We ran HSE06//r²SCAN+rVV10 on the reaction HBr(g) → HBr(surface, split or whole) on HBr-adsorbed Si(100) (θ = 3.4 HBr/nm², clean starting surface: p(2×2), buckled dimers) (1.18 nm² surface cell) (remark: r2SCAN+rVV10 missed its lab check on metals) and found that its average reaction energy from zero to this coverage is -2.88 eV and its mean energy change of the reaction on going from 1.7 nm⁻² to this coverage is -2.92 eV.
When the reaction 1/2 Br2(g) → Br(surface) on initially bare Al(111), after adsorbing 4.8 Br per nm² (0.83 nm² cell) is calculated with RPBE//r²SCAN+rVV10 (remark: r2SCAN+rVV10 missed its lab check; a rebuilt layer, which a real surface needn't reach), the average reaction energy from zero to this coverage is -1.45 eV and the mean energy change of the reaction on going from 3.6 nm⁻² to this coverage is -1.53 eV.